Calculated properties

1. Ti3Ni4P4 (Pm), (001) surface, ending in half a plane of P over Ni, Ni, P and Ti and, on the other side, ending in half a plane of P over Ti: r²SCAN avg. surface energy γs 1.92 J m-2, directionally averaged mean tensile surface stress f 0.6 N/m
2. cubic Mn2ZnSe4(111) surface (Fd-3m, cubic), outermost layer Mn, subsurface Zn and, on the other side, outermost layer Zn, subsurface 3 Se: r²SCAN avg. surface energy γs 0.57 J m-2, directionally averaged mean tensile surface stress f -0.3 N/m
3. tetragonal GaMg2AgSe4(110) surface (I-42m, tetragonal), outermost layer AgGaSe2, subsurface Se and, on the other side, outermost layer Se, subsurface 2 Mg: r2SCAN+rVV10 avg. surface energy γs 0.56 J m-2, directionally averaged mean tensile surface stress f 0.4 N/m
4. BiSb3Te6 (R3m), (0001) surface, ending in Te over Sb, Te and Bi and, on the other side, ending in Te over Sb, Te, Sb, Te, Te and Bi: r2SCAN+rVV10 avg. surface energy γs 0.17 J m-2, cleavage energy 20.8 meV/Å², directionally averaged mean tensile surface stress f 0.2 N/m
5. SrCaYBiO6 (P-1), (100) surface, ending in O over O, O and Ca2YBi and, on the other side, ending in O over O and O: r²SCAN avg. surface energy γs 1.21 J m-2, ESS − EV (filled surface states) 0.59 eV, E_CBM − ESS (lowest unoccupied surface state) 0.72 eV, directionally averaged mean tensile surface stress f 1.8 N/m
6. Sc2Ni3Si (P63/mmc), (0001) surface, ending in 3 Ni over Sc and, on the other side, ending in Sc over Si: r²SCAN avg. surface energy γs 1.95 J m-2, directionally averaged mean tensile surface stress f 1.5 N/m
7. monoclinic Sc5SeS5(20-1) surface (C2/m, monoclinic), outermost layer Sc2S3, subsurface Sc3SeS2 and, on the other side, outermost layer Sc3SeS2, subsurface Sc2S3: r²SCAN avg. surface energy γs 0.61 J m-2, directionally averaged mean tensile surface stress f 1.6 N/m
8. monoclinic Ta2Ca4O9(10-2) surface (P2_1/c, monoclinic), outermost layer 2 O, subsurface O and, on the other side, outermost layer CaO, subsurface Ca2O: r²SCAN avg. surface energy γs 1.26 J m-2, ESS − EV (filled surface states) 0.69 eV, directionally averaged mean tensile surface stress f 0.6 N/m
9. Ba2SbTeSe5 (Cmc21), (001) surface, ending in Se over Sb and, on the other side, ending in Se over Te: r2SCAN+rVV10 avg. surface energy γs 0.39 J m-2, directionally averaged mean tensile surface stress f 0.2 N/m
10. hexagonal MoN2(10-12) surface (P-6m2, hexagonal), outermost layer N, subsurface MoN and, on the other side, outermost layer MoN, subsurface N: r²SCAN avg. surface energy γs 2.48 J m-2, directionally averaged mean tensile surface stress f 0.2 N/m
11. PdBe5 (F-43m), (100) surface, ending in 2 Be over Pd and, on the other side, ending in Be over 2 Be: r²SCAN avg. surface energy γs 2.50 J m-2, directionally averaged mean tensile surface stress f 0.9 N/m
12. tetragonal ordered CoGa0.5Al0.5(001) surface (P4/mmm, tetragonal), outermost layer GaAl, subsurface 2 Co and, on the other side, outermost layer 2 Co, subsurface GaAl: r²SCAN avg. surface energy γs 2.56 J m-2, directionally averaged mean tensile surface stress f 2.9 N/m
13. Ni4GeSi3 (P21/m), (100) surface, ending in half a plane of GeSi over 2 Si and, on the other side, ending in half a plane of GeSi over 4 Ni: r²SCAN avg. surface energy γs 2.17 J m-2, directionally averaged mean tensile surface stress f 2.7 N/m
14. L12 GaFe3(100) surface (Pm-3m, cubic), outermost layer FeGa, subsurface 2 Fe and, on the other side, outermost layer 2 Fe, subsurface FeGa: r²SCAN avg. surface energy γs 2.22 J m-2, directionally averaged mean tensile surface stress f 2.4 N/m
15. orthorhombic ZnPdIr2Mg2Y3(011) surface (Amm2, orthorhombic), outermost layer YMgPd, subsurface Zn and, on the other side, outermost layer Mg, subsurface Ir: r²SCAN avg. surface energy γs 1.23 J m-2, directionally averaged mean tensile surface stress f 0.7 N/m
16. rhombohedral ZnNi4Ti3(0001) surface (R-3m, rhombohedral), outermost layer Zn, subsurface Ni and, on the other side, outermost layer Ni, subsurface Ti: r²SCAN avg. surface energy γs 1.87 J m-2, directionally averaged mean tensile surface stress f 0.6 N/m
17. orthorhombic Ca2LiSi3(110) surface (Pnnm, orthorhombic), outermost layer Ca, subsurface Si and Ca and, on the other side, outermost layer Ca, subsurface Si and Li: r²SCAN avg. surface energy γs 0.98 J m-2, directionally averaged mean tensile surface stress f 0.6 N/m
18. NiAs-type SnPt(10-11) surface, outermost layer Pt, subsurface Sn and, on the other side, outermost layer Sn, subsurface Pt: r²SCAN avg. surface energy γs 1.28 J m-2, directionally averaged mean tensile surface stress f 0.3 N/m
19. tetragonal ordered Hf0.8Ti0.2N(110) surface (I4/m, tetragonal), outermost layer HfN, subsurface TiN and, on the other side, outermost layer HfN, subsurface HfN, HfN and TiN: r²SCAN avg. surface energy γs 2.22 J m-2, directionally averaged mean tensile surface stress f 2.4 N/m
20. cubic CuPd2Mg(111) surface (Fm-3m, cubic), outermost layer Pd, subsurface Cu and, on the other side, outermost layer Mg, subsurface Pd: r²SCAN avg. surface energy γs 1.73 J m-2, directionally averaged mean tensile surface stress f 1.5 N/m
21. cubic Sn3Ce(100) surface (Pm-3m, cubic), outermost layer 2 Sn, subsurface CeSn and, on the other side, outermost layer CeSn, subsurface 2 Sn: r²SCAN avg. surface energy γs 0.72 J m-2, directionally averaged mean tensile surface stress f 1.4 N/m
22. Ba4HfO6 (R-3c), (01-12) surface, ending in half a plane of Ba over O: r²SCAN avg. surface energy γs 0.82 J m-2, directionally averaged mean tensile surface stress f 0.8 N/m
23. orthorhombic ZnRh2V(001) surface (Pmmm, orthorhombic), outermost layer Rh, subsurface Rh and 2 V and, on the other side, outermost layer 2 Zn, subsurface Rh: r²SCAN avg. surface energy γs 1.95 J m-2, directionally averaged mean tensile surface stress f 2.5 N/m
24. EuCo2Al9 (P6/mmm), (0001) surface, ending in EuCo2Al3 over 6 Al and, on the other side, ending in 6 Al over EuCo2Al3: r²SCAN avg. surface energy γs 1.55 J m-2, directionally averaged mean tensile surface stress f 1.4 N/m
25. tetragonal ordered CuGa0.5Al0.5Te2(001) surface (I-4, tetragonal), outermost layer Cu (out of CuGa), subsurface 2 Te and, on the other side, outermost layer Ga (out of CuGa), subsurface 2 Te: r2SCAN+rVV10 avg. surface energy γs 0.71 J m-2, directionally averaged mean tensile surface stress f 0.7 N/m
26. rhombohedral Ti2CN(10-11) surface (R-3m, rhombohedral), outermost layer half a layer of Ti, subsurface N and, on the other side, outermost layer half a layer of Ti, subsurface C: r²SCAN avg. surface energy γs 2.96 J m-2, directionally averaged mean tensile surface stress f 0.1 N/m
27. Sr3Tl5 (Cmcm), (001) surface, ending in half a plane of Tl over 2 Sr and, on the other side, ending in half a plane of Tl over SrTl3: r²SCAN avg. surface energy γs 0.62 J m-2, directionally averaged mean tensile surface stress f 0.6 N/m
28. Ag2MgInF7 (Imma), (011) surface, ending in half a plane of F over F and F and, on the other side, ending in half a plane of F over F: r²SCAN avg. surface energy γs 0.58 J m-2, ESS − EV (filled surface states) 0.36 eV, directionally averaged mean tensile surface stress f 0.6 N/m
29. rhombohedral SnIn4MnS8(10-11) surface (R3m, rhombohedral), outermost layer Sn, subsurface S and, on the other side, outermost layer In, subsurface In and 4 S: r²SCAN avg. surface energy γs 0.41 J m-2, directionally averaged mean tensile surface stress f 1.1 N/m
30. hexagonal Co3ZrB2(10-11) surface (P6/mmm, hexagonal), outermost layer Co, subsurface B and, on the other side, outermost layer B, subsurface ZrCo2: r²SCAN avg. surface energy γs 2.98 J m-2, directionally averaged mean tensile surface stress f 1.6 N/m
31. hexagonal AlMgY(10-10) surface (P-62m, hexagonal), outermost layer Al, subsurface Y and, on the other side, outermost layer Mg, subsurface AlMgY: r²SCAN avg. surface energy γs 1.30 J m-2, directionally averaged mean tensile surface stress f 0.6 N/m
32. orthorhombic Al2CuIr(010) surface (Cmme, orthorhombic), outermost layer IrAl, subsurface CuAl and, on the other side, outermost layer CuAl, subsurface IrAl: r²SCAN avg. surface energy γs 2.13 J m-2, directionally averaged mean tensile surface stress f 3.0 N/m